First-principles data

Sc4Ir3Ag (R-3m) | r2SCAN meta-GGA | 400–700 nm absorption cross section per volume of a sphere in water in the small-particle limit: 23 μm²/μm³ | 700–1350 nm absorption cross section per volume of a sphere in water in the small-particle limit: 4.4 μm²/μm³
Sc3S2 (R-3m) | r2SCAN meta-GGA | 400–700 nm absorption cross section per volume of a sphere in water in the small-particle limit: 33 μm²/μm³ | 700–1350 nm absorption cross section per volume of a sphere in water in the small-particle limit: 6.9 μm²/μm³
RhTi3Se6 (R-3) | r2SCAN meta-GGA | 400–700 nm absorption cross section per volume of a sphere in water in the small-particle limit: 17 μm²/μm³ | 700–1350 nm absorption cross section per volume of a sphere in water in the small-particle limit: 8.2 μm²/μm³
Rh2CuBi (Fm-3m) | r2SCAN meta-GGA | 400–700 nm absorption cross section per volume of a sphere in water in the small-particle limit: 16 μm²/μm³ | 700–1350 nm absorption cross section per volume of a sphere in water in the small-particle limit: 5.5 μm²/μm³
MgRhPtIn (F-43m) | r2SCAN meta-GGA | 400–700 nm absorption cross section per volume of a sphere in water in the small-particle limit: 20 μm²/μm³ | 700–1350 nm absorption cross section per volume of a sphere in water in the small-particle limit: 7.0 μm²/μm³
D019 MgCd3 (P63/mmc) | r2SCAN meta-GGA | 400–700 nm absorption cross section per volume of a sphere in water in the small-particle limit: 4.9 μm²/μm³ | 700–1350 nm absorption cross section per volume of a sphere in water in the small-particle limit: 1.2 μm²/μm³
HoPtGa (Pnma) | r2SCAN meta-GGA | 400–700 nm absorption cross section per volume of a sphere in water in the small-particle limit: 21 μm²/μm³ | 700–1350 nm absorption cross section per volume of a sphere in water in the small-particle limit: 6.4 μm²/μm³
SrYIn4O8 (R3m) | r2SCAN meta-GGA | 400–700 nm absorption cross section per volume of a sphere in water in the small-particle limit: 5.7 μm²/μm³ | 700–1350 nm absorption cross section per volume of a sphere in water in the small-particle limit: 9.8 μm²/μm³